With r2SCAN+U+rVV10, we obtain for RbMgMnCl5 (C2/c) a rubidium 4p occupation number per atom of 6.0, a mean energy of the filled rubidium 4p states measured from the valence band edge of -8.57 eV, a manganese 3d occupation number per atom of 5.2, a mean energy of the filled manganese 3d states measured from the valence band edge of -2.29 eV, a chlorine 3p occupation number per atom of 5.7 and a mean energy of the filled chlorine 3p states measured from the valence band edge of -1.68 eV.
Calculations on Tl2RaPo2 (R-3m, #166) with r2SCAN+rVV10 shifted to the HSE06 gap yield a calculated offset of the absorption onset above the band gap of 0.33 eV, a direct absorption edge (α = 10 μm⁻¹) of 2.29 eV, a direct-transition absorption coefficient α(589 nm) of 3.1 per μm and a maximum theoretical PV efficiency for a 0.5-micrometer-thick absorber (direct absorption only) of 17.9 %.
Calculations on ScBaIO6 (P312, #149) with r²SCAN yield a m_e* (DOS) of 0.70 mₑ, an effective density of states in the conduction band at 300 K of 1.5e+19 cm⁻³, an energy separation to the next conduction band of 2.76 eV, an effective hole mass of 6.9 mₑ, a density of states effective mass of holes of 11 mₑ and an effective valence band density of states (300 K) of 9.2e+20 cm⁻³.
With r2SCAN+U, we obtain for K2BaUF8 (I-4m2) a potassium 3p occupation number per atom of 6.0, a mean energy of the filled potassium 3p states measured from the valence band edge of -12.23 eV, a barium 5p occupation number per atom of 5.9, a mean energy of the filled barium 5p states measured from the valence band edge of -11.44 eV, a uranium 6d occupation number per atom of 1.1 and a mean energy of the filled uranium 6d states measured from the valence band edge of -5.24 eV.
Calculations on ScZrAuZn intermetallic (Pmm2, #25) with r²SCAN yield a size of the spin moment per zirconium atom with spin-orbit interaction included of 0.44 Bohr magnetons.
Calculations on Ba5RhAu2 intermetallic (Pbam, #55) with r²SCAN yield a (ρλ)_max (worst transport axis) of 41.2 ×10⁻¹⁶ Ω m².
With r²SCAN, we obtain for lanthanum gold gallium silicide (La2Au4Ga3Si) (P-4m2, #115) a Drude plasma frequency of 4.62 eV, a v_F,rms of 6.20 ×10⁵ m/s, a product of resistivity and mean free path of 15.0 ×10⁻¹⁶ Ω m², a lowest Drude plasma frequency of 3.30 eV, a max. plasma freq. of 5.15 eV and a ρλ along the most favorable axis of 12.4 ×10⁻¹⁶ Ω m².
Calculations on francium potassium hydride (FrK2H3) (P-3m1, #164) with r2SCAN+rVV10 yield an avg. Bader charge (Fr) of 0.74 e, an avg. Bader charge (K) of 0.79 e and an avg. Bader charge (H) of -0.77 e.
With r2SCAN+rVV10, we obtain for rubidium lead vanadium sulfide (RbPbVS4) (P2_1/m, #11) an average volume of rubidium atoms by Bader partitioning of 27.9 Å^3, an average volume of lead atoms by Bader partitioning of 23.8 Å^3, an average volume of vanadium atoms by Bader partitioning of 9.5 Å^3 and an average volume of sulfur atoms by Bader partitioning of 32.3 Å^3.
With r²SCAN, we obtain for Ti5B2Se (I4/mcm, #140) a titanium 3d occupation number per atom of 3.0, a normalized first moment of the occupied Ti 3d projected density of states about E_F of -1.56 eV, a boron 2p occupation number per atom of 2.7, a normalized first moment of the occupied B 2p projected density of states about E_F of -2.88 eV, a selenium 4p occupation number per atom of 4.4 and a normalized first moment of the occupied Se 4p projected density of states about E_F of -5.92 eV.
With r²SCAN, we obtain for Rb3VO3Se (P21/m) an average volume of rubidium atoms by Bader partitioning of 27.6 Å^3, an average volume of vanadium atoms by Bader partitioning of 8.4 Å^3, an average volume of oxygen atoms by Bader partitioning of 19.3 Å^3 and an average volume of selenium atoms by Bader partitioning of 43.2 Å^3.
With r²SCAN, we obtain for Ba3Pt3Zn2 intermetallic (Cmcm, #63) an imaginary part of the interband dielectric function at 3 eV of 11 and an imaginary part of the interband dielectric function at 5 eV of 4.4.